Mo(110) slab with a p(2×1) array of O adatoms in threefold-coordinated hollows (½ monolayer), Cl atom (bonded to Mo, and to 2 Mo of the surface; one of 2 alike) of intact adsorbed MoCl5, surface coverage 0.89 nm⁻²; RPBE ΔSCF on r2SCAN+rVV10 geometries (remark: not checked against measurements; partly dissociated, with a bond stretched by over 18%; at best metastable, as a reacted form is lower); BE(Cl 2p3/2) + Φ(adsorbate-free surface) − BE(Cl 2p3/2, Cl bonded to H in HCl gas): -3.46 eV
Ru(0001) with a quarter monolayer of atomic oxygen adsorbed at hcp hollows in a (2×2) arrangement, Cl atom (bonded to 3 Ru of the surface; one of 2 alike) of reacted SiCl4 (split into Cl2Si (on O and Ru) and 2 × Cl (on Ru)), surface coverage 0.99 nm⁻²; PBEsol ΔSCF on r2SCAN+rVV10 geometries (remark: not checked against measurements; other products may be lower); BE(Cl 2p3/2) + Φ(adsorbate-free surface) − BE(Cl 2p3/2, Cl bonded to Si in SiCl4 gas): -2.80 eV
TiN(100) (clean surface), Cl atom (bonded to Ti of the surface) of the adsorbed product of the step MoCl5 → MoCl4* + Cl*, surface coverage 0.86 nm⁻²; RPBE ΔSCF on r2SCAN+rVV10 geometries (remark: not checked against measurements; the product may have lower forms); BE(Cl 2p3/2) + Φ(adsorbate-free surface) − BE(Cl 2p3/2, Cl bonded to H in HCl gas): -6.92 eV
Si(100)-(2×1), with one OH and one H on each dimer, and every OH on the same side of the row, Cl atom (bonded to Zr; one of 4 alike) of intact adsorbed ZrCl4, coverage 0.85 per nm²; HSE06 ΔSCF on r2SCAN+rVV10 geometries (remark: not checked against measurements); Cl 2p3/2 core-level shift with respect to Zr-bound Cl in gaseous ZrCl4: -3.28 eV
NiAl(110) (clean surface), Cl atom (bonded to Al of the surface; one of 2 alike) of reacted SnCl4 (split into Cl3Sn (on Al and Ni) and Cl (on Al and Ni)), surface coverage 1.08 nm⁻²; RPBE ΔSCF on r2SCAN+rVV10 geometries (remark: not checked against measurements; other products may be lower); BE(Cl 2p3/2) + Φ(adsorbate-free surface) − BE(Cl 2p3/2, Cl bonded to Sn in SnCl4 gas): -3.39 eV
amorphous Al2O3 bearing 7.2 OH groups per square nanometer, Cl atom (bonded to Al; accepting an H bond from O; one of 3 alike) of intact adsorbed AlCl3, surface coverage 0.90 nm⁻²; PBEsol ΔSCF on r2SCAN+rVV10 geometries (remark: not checked against measurements; one small patch, and a learned potential made the glass; the surface is metastable, as it has a lower form; a bond of the surface opens); Cl 2p3/2 core-level shift with respect to Al-bound Cl in gaseous AlCl3: -2.22 eV
pristine Rh(111), Cl atom (bonded to 3 Rh of the surface) of the adsorbed product of the step TiCl4 → TiCl3* + Cl*, surface coverage 1.01 nm⁻²; RPBE ΔSCF on r2SCAN+rVV10 geometries (remark: not checked against measurements; the product may have lower forms); BE(Cl 2p3/2) + Φ(adsorbate-free surface) − BE(Cl 2p3/2, Cl bonded to Ti in TiCl4 gas): -2.33 eV
pristine Co(0001), Cl atom (bonded to 3 Co of the surface; one of 2 alike) of reacted MoOCl4 (split into Cl2MoO (on Co) and 2 × Cl (on Co)), surface coverage 1.19 nm⁻²; r2SCAN ΔSCF on r2SCAN+rVV10 geometries (remark: not checked against measurements; other products may be lower); BE(Cl 2p3/2) + Φ(adsorbate-free surface) − BE(Cl 2p3/2, Cl bonded to Mo in MoOCl4 gas): -2.19 eV; initial-state contribution to the Cl 2p3/2 core-level shift relative to Cl bonded to Mo in gas-phase MoOCl4, with the work function of the adsorbate-free surface added: 0.20 eV; Cl 2p3/2 core-level shift minus its initial-state part, both relative to Cl bonded to Mo in gas-phase MoOCl4 and with the adsorbate-free surface work function added: -2.39 eV
bare Al(111), Cl atom (bonded to Zr; one of 2 alike) of intact adsorbed ZrCl4, coverage 0.91 per nm²; r2SCAN ΔSCF on r2SCAN+rVV10 geometries (remark: not checked against measurements); BE(Cl 2p3/2) + Φ(adsorbate-free surface) − BE(Cl 2p3/2, Cl bonded to Zr in ZrCl4 gas): -3.66 eV; initial-state contribution to the Cl 2p3/2 core-level shift relative to Cl bonded to Zr in gas-phase ZrCl4, with the work function of the adsorbate-free surface added: -1.47 eV; Cl 2p3/2 core-level shift minus its initial-state part, both relative to Cl bonded to Zr in gas-phase ZrCl4 and with the adsorbate-free surface work function added: -2.19 eV
pristine W(110), Cl atom (in Cl4Mo; bonded to Mo, and to W of the surface; one of 2 alike) of the adsorbed product of the step MoCl5 → MoCl4* + Cl*, surface coverage 0.88 nm⁻²; r2SCAN ΔSCF on r2SCAN+rVV10 geometries (remark: not checked against measurements; the product may have lower forms); BE(Cl 2p3/2) + Φ(adsorbate-free surface) − BE(Cl 2p3/2, Cl bonded to H in HCl gas): -3.58 eV; initial-state contribution to the Cl 2p3/2 core-level shift relative to Cl bonded to H in gas-phase HCl, with the work function of the adsorbate-free surface added: 0.53 eV; Cl 2p3/2 core-level shift minus its initial-state part, both relative to Cl bonded to H in gas-phase HCl and with the adsorbate-free surface work function added: -4.11 eV
β-Si3N4(0001) with 6.0 NH2 and 6.0 NH per nm², Cl atom (in Cl3H2NTa; bonded to Ta; one of 3 alike) of the adsorbed product of the step N-TaCl4* + NH3 → N-TaCl3(NH2)* + HCl (earlier: TaCl5 binds at N-H and loses Cl as HCl), coverage 0.67 per nm²; r2SCAN ΔSCF on r2SCAN+rVV10 geometries (remark: not checked against measurements; the product may have lower forms); Cl 2p3/2 core-electron binding energy (CEBE) shift referenced to the mean CEBE of the inequivalent Cl atoms attached to Ta in an isolated TaCl5 molecule: -3.50 eV; initial-state part of the Cl 2p3/2 shift (relative to Cl bonded to Ta in gaseous TaCl5, the mean over its unlike such atoms): -2.72 eV; final-state (screening) part of the Cl 2p3/2 shift (relative to Cl bonded to Ta in gaseous TaCl5, the mean over its unlike such atoms): -0.78 eV
bare NiSi(010), in the setting Pnma, whose b is the shortest axis, Cl atom (in Cl2Sn; bonded to Sn, and to Ni of the surface) of reacted SnCl4 (split into Cl2Sn (on Ni and Si) and 2 × Cl (on Si)), coverage 0.89 per nm²; PBEsol ΔSCF on r2SCAN+rVV10 geometries (remark: not checked against measurements; the thin slab distorts; the surface is metastable, as it has a lower form; other products may be lower); BE(Cl 2p3/2) + Φ(adsorbate-free surface) − BE(Cl 2p3/2, Cl bonded to Sn in SnCl4 gas): -3.41 eV
α-cristobalite SiO2(101) with 4.9 single silanols per nm², Cl atom (in Cl2MoO; bonded to Mo; accepting an H bond from O) of the adsorbed product of the step O-MoOCl3* + H → O-MoOCl2* + HCl (earlier: MoOCl4 binds at O-H and loses Cl as HCl), coverage 0.61 per nm²; r2SCAN ΔSCF on r2SCAN+rVV10 geometries (remark: not checked against measurements; the product may have lower forms); Cl 2p3/2 core-level shift with respect to Mo-bound Cl in gaseous MoOCl4: -1.11 eV; initial-state term of ΔEB(Cl 2p3/2) relative to Cl attached to Mo in MoOCl4 gas: -0.79 eV; Cl 2p3/2 core-level shift minus its initial-state part, relative to Cl bonded to Mo in gas-phase MoOCl4: -0.32 eV
bare monoclinic HfO2(-111), Cl atom (in Cl3Hf; bonded to Hf) of the adsorbed product of the step HfCl4 → HfCl3* + Cl*, coverage 0.76 per nm²; HSE06 ΔSCF on r2SCAN+rVV10 geometries (remark: not checked against measurements; the product may have lower forms); Cl 2p3/2 core-level shift with respect to Hf-bound Cl in gaseous HfCl4: -1.76 eV
AlN(10-10) (clean surface), Cl atom (bonded to Al of the surface) of reacted SiCl4 (split into Cl3Si (on Al and N) and Cl (on Al)), surface coverage 1.08 nm⁻²; HSE06 ΔSCF on r2SCAN+rVV10 geometries (remark: not checked against measurements; other products may be lower); Cl 2p3/2 core-level shift with respect to Si-bound Cl in gaseous SiCl4: -3.22 eV
buckled-dimer Si0.5Ge0.5(100)p(2×2) surface without adsorbates, Cl atom (bonded to Si of the surface) of reacted MoO2Cl2 (split into ClMoO2 (on Ge and Si) and Cl (on Si)), surface coverage 0.82 nm⁻²; HSE06 ΔSCF on r2SCAN+rVV10 geometries (remark: not checked against measurements; one random arrangement of the alloy; other products may be lower); Cl 2p3/2 core-level shift with respect to Mo-bound Cl in gaseous MoO2Cl2: -3.09 eV
pristine Cu(111), Cl atom (bonded to 3 Cu of the surface; one of 2 alike) of reacted SOCl2 (split into OS (on Cu) and 2 × Cl (on Cu)), surface coverage 1.14 nm⁻²; PBEsol ΔSCF on r2SCAN+rVV10 geometries (remark: not checked against measurements; other products may be lower); BE(Cl 2p3/2) + Φ(adsorbate-free surface) − BE(Cl 2p3/2, Cl bonded to S in SOCl2 gas): -3.16 eV
amorphous InGaZnO4 with 6.9 OH per nm², Cl atom (bonded to Si, and to Zn of the surface) of intact adsorbed Si2Cl6, coverage 0.86 per nm²; r2SCAN ΔSCF on r2SCAN+rVV10 geometries (remark: not checked against measurements; one small patch, and a learned potential made the glass; the surface is metastable, as it has a lower form; at best metastable, as a reacted form is lower; a bond of the surface opens); Cl 2p3/2 core-level shift with respect to Si-bound Cl in gaseous Si2Cl6: -2.75 eV; initial-state term of ΔEB(Cl 2p3/2) relative to Cl attached to Si in Si2Cl6 gas: -1.40 eV; Cl 2p3/2 core-level shift minus its initial-state part, relative to Cl bonded to Si in gas-phase Si2Cl6: -1.35 eV
pristine Ir(111), Cl atom (bonded to Si, and to Ir of the surface; Cl-Si 2.18 Å, Cl-surface Ir 2.49 Å) of intact adsorbed SiHCl3, surface coverage 0.98 nm⁻²; RPBE ΔSCF on r2SCAN+rVV10 geometries (remark: not checked against measurements; partly dissociated, with a bond stretched by over 18%; at best metastable, as a reacted form is lower); BE(Cl 2p3/2) + Φ(adsorbate-free surface) − BE(Cl 2p3/2, Cl bonded to Si in SiHCl3 gas): -2.19 eV
bare Ge(100) slab with p(2×2) dimer buckling, Cl atom (bonded to Mo, and to Ge of the surface) of intact adsorbed MoO2Cl2, surface coverage 0.78 nm⁻²; HSE06 ΔSCF on r2SCAN+rVV10 geometries (remark: not checked against measurements); Cl 2p3/2 core-level shift with respect to Mo-bound Cl in gaseous MoO2Cl2: -2.76 eV
RuAl(110) (clean surface), Cl atom (bonded to Zr, and to Ru of the surface; one of 4 alike) of intact adsorbed ZrCl4, surface coverage 1.00 nm⁻²; RPBE ΔSCF on r2SCAN+rVV10 geometries (remark: not checked against measurements); BE(Cl 2p3/2) + Φ(adsorbate-free surface) − BE(Cl 2p3/2, Cl bonded to Zr in ZrCl4 gas): -2.76 eV
clean C54-TiSi2(001), Cl atom (bonded to Si) of intact adsorbed SiHCl3, surface coverage 0.64 nm⁻²; RPBE ΔSCF on r2SCAN+rVV10 geometries (remark: not checked against measurements; the thin slab distorts; the surface is metastable, as it has a lower form; at best metastable, as a reacted form is lower; a charge-transfer final state, so the main line may lie higher); BE(Cl 2p3/2) + Φ(adsorbate-free surface) − BE(Cl 2p3/2, Cl bonded to Si in SiHCl3 gas): -1.83 eV